With optB88-vdW, we obtain for a neutral Sn vacancy defect (6-fold site) in Ru3Sn2S2 (space group R-3m, #166) (28-atom supercell, elemental reference states) (remark: doubtful: it includes the strain energy of another functional's geometry) a formation energy of 2.81 eV.
Calculations on a Ti-for-Si substitution in CuSiO3 (space group Pmma, #51) (12.5% Ti substitution) with rVV10 (remark: not the ground state) yield a net spin moment of the cell of 8 μB and a largest spin moment on one atom of 0.663 μB.
Calculations on a Sr-for-Na substitution in NaO3Cl (space group P213, #198) (site fraction 1/8) with AM05 yield a net spin moment of the cell of 0.999 μB and a largest spin moment on one atom of 0.089 μB.
Calculations on the (010) surface of BaCuCrTe3 (space group P21/m) (4.2 Å film) with optB88-vdW yield a magnetic moment of 0.50 μB per atom.
With DD-r2SCANH, we obtain for a neutral Rb vacancy (site 1 of 2) in Rb2KTlBr4 (space group P2/m) (32-atom cell) a calculated widest gap near the Fermi level of 4.079 eV, a net spin moment of the cell of 1 μB and a largest spin moment on one atom of 0.148 μB.
With WC, we obtain for a neutral B vacancy defect (next to 2 N) in B3NPAs (space group Cm, #8) (24-atom supercell) a density of states within about 0.4 eV of the Fermi level of 0.191 states/eV per atom.
With BEEF-vdW, we obtain for IrRh3Co4Al8 (space group P4/mmm, #123) a formation energy of -0.81 eV per atom.
Calculations on In substituting for Zn in BaAuZn2Si (space group I4mm) (1 in 10) with r2SCAN meta-GGA yield a lattice constant a of 4.440 Å, a lattice constant c of 11.06 Å, a mean distance from the doped site to its 4 nearest neighbours of 2.741 Å and a change in volume per atom of 1.855 %.
With r2SCAN meta-GGA, we obtain for the (11-20) surface of Ir3Co4 (space group R-3m) (3.9 Å film) a work function of 4.58 eV.
With r2SCAN meta-GGA, we obtain for a CaZrO3(11-20) slab (space group R3c, #161) (d_slab = 11.3 Å) an ionization energy of 6.18 eV.
Calculations on Ir3Al4 (space group R-3m, #166) with r2SCAN+rVV10+SOC yield a density of states within about 0.2 eV of the Fermi level of 0.407 states/eV per atom.
Calculations on a RhBiSe(001) slab (space group P213, #198) (d_slab = 9.4 Å) with r2SCAN meta-GGA yield an ionization energy of 4.68 eV.
Calculations on an As-for-Ge substitution in La2GeI2 (space group R-3m, #166) (site fraction 1/7) with r2SCAN+D3(BJ)-ATM (remark: doubtful) yield a net spin moment of the cell of 0.464 μB and a largest spin moment on one atom of 0.014 μB.
Calculations on a VNbO4(001) slab (space group C2/m, #12) (d_slab = 18.7 Å) with HISS yield a largest spin moment on one atom of 1.631 μB.
Calculations on a KTcO3(001) slab (space group P21/m, #11) (d_slab = 19.6 Å) with DFT (PBEsol) yield a surface energy of 0.13 J/m².
With DFT (PBEsol), we obtain for a neutral In vacancy (site 2 of 2) in In3BiTe4 (space group I4/mmm) (32-atom cell) a density of states within about 0.4 eV of the Fermi level of 0.418 states/eV per atom.
Calculations on Ta2VO6 (space group C2/m, #12) with r2SCAN meta-GGA yield a formation energy of -2.86 eV per atom.
Calculations on Y substituting for Pt in fluorite-type PtSn2 (space group Fm-3m) (1 in 8) with r2SCAN meta-GGA yield a lattice constant a of 6.577 Å, a mean distance from the doped site to its 8 nearest neighbours of 3.015 Å and a change in volume per atom of 4.516 %.
Calculations on a BaPt2In(10-10) slab (space group P63/mmc, #194) (d_slab = 12.0 Å) with optB88-vdW (remark: doubtful: it includes the strain energy of another functional's geometry) yield a surface energy of 1.33 J/m².
Calculations on a Re-for-Mn substitution in Cu4MnTe4 (space group I-42m, #121) (site fraction 1/4) with r2SCAN meta-GGA yield a density of states within about 0.4 eV of the Fermi level of 0.376 states/eV per atom, a spin polarisation near the Fermi level of 36.00 %, a net spin moment of the cell of 12.34 μB and a largest spin moment on one atom of 4.177 μB.
With DFT (PBEsol), we obtain for a MgCo2B2(100) slab (space group I4/mmm, #139) (d_slab = 5.1 Å) a calculated band gap of 0.00 eV.
With r2SCAN meta-GGA, we obtain for a La5YIn6(010) slab (space group Immm, #71) (d_slab = 7.7 Å) a work function of 3.65 eV.
Calculations on a neutral Ge vacancy defect in Ti5Ge2Sb (space group I4/mcm, #140) (32-atom supercell) with r2SCAN meta-GGA yield a mean outward shift of the defect site's first shell of neighbours of 0.010 Å and a largest shift of a host atom of 0.142 Å.
With HISS, we obtain for a Co-for-Ru substitution in RuRhNi2Al4 (space group P4/mmm, #123) (site fraction 1/4) a density of states within about 0.4 eV of the Fermi level of 0.193 states/eV per atom, a spin polarisation near the Fermi level of 35.25 % and a largest spin moment on one atom of 1.629 μB.